Computed values

| compound | symmetry | method | spin-splitting energy ΔE (VB) [meV] | SOC-induced conduction-band spin splitting [meV] | CB spin-splitting coefficient α [eV Å] |
|---|---|---|---|---|---|
| ordered RbAgSe0.5S0.5 | Amm2 | r2SCAN with spin–orbit coupling | 0.00 | 0.00 | 0.11 |